[rev-vdW-DF2] the reaction CN* → C* + N* on Al-terminated Al3Ta(110) (remark: this method missed its lab check): transition-state energy relative to the adsorbed reactant = 1.44 eV
[RPBE//rev-vdW-DF2] breakdown of Al(CH2CHCH2)(C2H5) already adsorbed on Al/Ir-terminated IrAl(110) into Al(CH2CHCH2)* and C2H5*: transition-state energy relative to the adsorbed reactant = 1.08 eV
[rev-vdW-DF2] decomposition of adsorbed Mo(C2H5)F to adsorbed MoF and adsorbed C2H5 on the Mo(110) surface (remark: this method missed its lab check): transition-state energy relative to the adsorbed reactant = 0.58 eV
[rev-vdW-DF2] reaction CN* → C* + N* on Si-terminated tetragonal MoSi2(112) (remark: this method missed its lab check; the surface itself rearranges; a much lower path may exist): transition-state energy relative to the adsorbed reactant = 1.86 eV